Simulation summary

At the GGA-PBEsol level, tetragonal Ba2NbZrO6 [P4/mmm] shows a ρ_calc of 6.506 g cm⁻³, an avg. NN distance rNN of 2.223 Å, a cell parameter a of 4.134 Å, a cell length c of 8.286 Å and a mean distance between the barium site and the 12 closest atoms of 2.925 Å. According to GGA-PBE, MgSnS2 [P4/mmm] has a ρ_calc of 3.948 g cm⁻³, an avg. NN distance rNN of 2.791 Å, a cell parameter a of 3.951 Å, a cell length c of 5.582 Å and a mean distance between the sulfur site and the 6 closest atoms of 2.793 Å. At the GGA-PBEsol level, cubic RbWO3 [Pm-3m] shows a ρ_calc of 8.457 g cm⁻³, an avg. NN distance rNN of 2.146 Å, a cell parameter a of 3.964 Å and a mean distance between the rubidium site and the 12 closest atoms of 2.803 Å. At the LDA level, tetragonal Mg4Sb2Se [P4/mmm] shows a ρ_calc of 3.891 g cm⁻³, an avg. NN distance rNN of 2.791 Å, a cell parameter a of 5.673 Å, a cell length c of 5.566 Å and a mean distance between the antimony site and the 6 closest atoms of 2.819 Å. At the GGA-PBEsol level, orthorhombic NiRu [Pmm2] shows a ρ_calc of 11.10 g cm⁻³, an avg. NN distance rNN of 2.498 Å, a cell parameter a of 2.609 Å, a lattice constant b of 3.606 Å, a cell length c of 7.620 Å and a mean distance between the ruthenium site and the 12 closest atoms of 2.572 Å. At the GGA-PBE level, rhombohedral Hf2Ti2VN5 [R3m] shows a ρ_calc of 9.260 g cm⁻³, an avg. NN distance rNN of 2.163 Å, a cell parameter a of 3.087 Å, a cell length c of 37.39 Å and a mean distance between the vanadium site and the 6 closest atoms of 2.127 Å. At the GGA-PBEsol level, orthorhombic Ta2NbC3 [Immm] shows a ρ_calc of 12.38 g cm⁻³, an avg. NN distance rNN of 2.215 Å, a cell parameter a of 3.142 Å, a lattice constant b of 4.444 Å, a cell length c of 9.429 Å and a mean distance between the niobium site and the 6 closest atoms of 2.233 Å. According to r²SCAN, tetragonal ordered W0.5Mo1.5N [P-4m2] (P-4m2 ordering, 50% unlike pairs) has a ρ_calc of 11.51 g cm⁻³, an avg. NN distance rNN of 2.096 Å, a cell parameter a of 4.276 Å and a cell length c of 7.885 Å. At the GGA-PBEsol level, rhombohedral CdZn5O6 [R3] shows a ρ_calc of 5.927 g cm⁻³, an avg. NN distance rNN of 1.988 Å, a cell parameter a of 5.717 Å, a cell length c of 15.90 Å and a mean distance between the cadmium site and the 4 closest atoms of 2.177 Å. At the GGA-PBEsol level, B2 PdMn [Pm-3m] (+1.5% biaxial strain in the (110) plane) shows a ρ_calc of 9.302 g cm⁻³, an avg. NN distance rNN of 2.629 Å, a distance from palladium to the closest atom in its first coordination shell of 2.629 Å, a longest Pd–X distance (X = first-shell neighbor) of 2.681 Å and an εzz (z normal to the (110) plane) of -1.431 %. According to GGA-PBEsol, rhombohedral TaHfCN [R3m] has a ρ_calc of 14.26 g cm⁻³, an avg. NN distance rNN of 2.219 Å, a cell parameter a of 3.163 Å, a cell length c of 15.54 Å and a mean distance between the tantalum site and the 6 closest atoms of 2.222 Å. According to GGA-PBEsol, rutile WO2 [P4_2/mnm] has a ρ_calc of 10.86 g cm⁻³, an avg. NN distance rNN of 1.970 Å, a cell parameter a of 4.964 Å, a cell length c of 2.679 Å and a mean distance between the tungsten site and the 6 closest atoms of 2.018 Å. Experiment gives WO2 (monoclinic, P21/c) a density of 10.8 g/cm³ (298 K).